Calculated properties

Sn3Zn3Cu6S8Se4 (Cm, #8), Ga(Zn) defect (site 1 of 3), 1 in 6 by r2SCAN -> ΔE_sub 0.77 eV
Sr2CoO2Br2 (I4/mmm), P substituting for O, 1 in 10 by HSE06+D3(BJ) -> ΔE_sub 6.40 eV
Cr3C2 (Cmcm, #63), N(C) defect (6-fold site), 1 in 12 by optB88-vdW -> DOS near E_F (about ±0.4 eV) 0.784 states/eV per atom
Ba2CN2I2 (C2/m, #12), v(Ba)[0] defect, 28-atom cell, from the pure elements by HSE06 (remark: doubtful: it includes the strain energy of another functional's geometry) -> formation energy 7.41 eV
VAgO3 (P1, #1), Hg(Ag) defect (site 2 of 4), 1 in 8 by r2SCAN+D3(BJ)-ATM -> cell spin magnetic moment 1 Bohr magnetons, highest spin magnetic moment among all atomic sites 0.210 Bohr magnetons
Cu4NiPt5 (P4/mmm, #123) by PBEsol -> computed VBM–CBM gap 0.00 eV
Y3Au2Ge4 (C2/m), (010) surface, 8.7 Å film by r2SCAN -> surface energy σ 1.07 J/m²
plattnerite (PbO2), C(O) defect, 3.12% C by r2SCAN -> length of lattice vector a 5.006 angstrom, unit-cell parameter c 3.415 angstrom, mean dopant-site bond length (CN = 3) 2.284 angstrom, lattice volume change on a per-atom basis 1.162 %
V2Mn3CoSi2 (R3m), Pt substituting for Co, 1 in 4 by r2SCAN -> length of lattice vector a 3.981 angstrom, unit-cell parameter c 19.50 angstrom, mean dopant-site bond length (CN = 8) 2.527 angstrom, lattice volume change on a per-atom basis 1.733 %
RhPt2Cu5 (I4/mmm) by HSE06 -> DOS near E_F (about ±0.4 eV) 0.559 states/eV per atom
Hg2SeTe (R3m, #160), Se(i)[0] defect, 32-atom cell by PBEsol -> computed energy of the lowest unoccupied state relative to the highest occupied state 0.000 eV
Ni2AgIn2 (P-3m1), (11-20) surface, 8.6 Å film by HSE06 (remark: doubtful) -> DOS near E_F (about ±0.2 eV) 0.436 states/eV per atom